Calculated properties

r²SCAN run on NiPt (space group P4/mmm), on the lattice of NiFe finished: magnetic moment = 0.50 μ_B/atom; vs experiment: unstrained NiPt (disordered, Fm-3m): saturation moment per atom = 0.25 μB (disordered, vibrating sample magnetometer)
PBEsol run on LaPrSi₄Zn₆ (space group No. 191) finished: magnetic moment = 0.19 μ_B/atom
r2SCAN+rVV10 run on Cl₄MoV (space group No. 10) (remark: doubtful) finished: magnetic moment = 0.23 μ_B/atom
PBEsol run on VNbO4 (space group Cmmm), +3% uniaxial strain along [010] finished: magnetic moment = 0.31 μ_B/atom
LDA run on FeMnNi₆ (space group No. 65) finished: magnetic moment = 1.15 μ_B/atom
revTPSS run on VW3S7Se (space group P3m1) finished: magnetic moment = 0.07 μ_B/atom
PBEsol run on Hf2ZrV2S10 (space group R3m) finished: magnetic moment = 0.22 μ_B/atom
PBE run on As₄Fe₄Zr₅ (space group No. 160) finished: magnetic moment = 0.00 μ_B/atom
PW91 run on FePt₃ (space group No. 123) finished: magnetic moment = 0.00 μ_B/atom; vs experiment: FePt3 (disordered, Fm-3m): saturation moment per atom = 1 μB (disordered by plastic deformation, 24.9 at.% Fe)
PBEsol run on CrTe2, sheet (remark: not the ground state) finished: magnetic moment = 0.80 μ_B/atom
PBEsol run on CoCu3 (space group Pmmm), +1% biaxial strain in the (001) plane finished: magnetic moment = 0.37 μ_B/atom
PBEsol run on CuAu-I-type MnPt (remark: not the ground state) finished: magnetic moment = 2.12 μ_B/atom
PBE run on CaO₆Ru₂Sr (space group No. 123) finished: magnetic moment = 0.41 μ_B/atom
r²SCAN run on CoNi₃ (space group No. 166), -1.5% isotropic strain within the (0001) plane finished: magnetic moment = 0.97 μ_B/atom; vs experiment: unstrained Co0.25Ni0.75 (alloy, Fm-3m): saturation moment per atom = 0.89 μB
PW91 run on CrTiCN (space group P4/mmm) (remark: not the ground state) finished: magnetic moment = 0.51 μ_B/atom
PBE run on CoK₂Se₂ (space group No. 72) (remark: not the ground state) finished: magnetic moment = 0.60 μ_B/atom
r²SCAN run on antiperovskite CMn₃Zn finished: magnetic moment = 1.85 μ_B/atom; vs experiment: saturation moment per atom = 0.942 μB (cubic perovskite, ferromagnetic cubic phase, extrapolated from 231 K)
PBE run on Co₆Ni₅Rh (space group No. 156) finished: magnetic moment = 1.19 μ_B/atom
PBEsol run on Fe₂InP (space group No. 4), -2.4% biaxial strain in (100), no Poisson relaxation finished: magnetic moment = 0.53 μ_B/atom
revPBE run on CoNiSeTe, nanosheet finished: magnetic moment = 0.47 μ_B/atom
revPBE run on Ba₂IrLaO₆ (space group No. 148) finished: magnetic moment = 0.20 μ_B/atom
B3LYP run on FeNbO₆Pb₂ (space group No. 25), opposite spins on successive (010) layers finished: magnetic moment = 0.00 μ_B/atom
r²SCAN run on Li₂O₈V₃Zn (space group No. 159) finished: magnetic moment = 0.21 μ_B/atom
PBE run on Cd3MnAs2I2 (space group P3m1), -1% uniaxial strain along [1-100] finished: magnetic moment = 0.62 μ_B/atom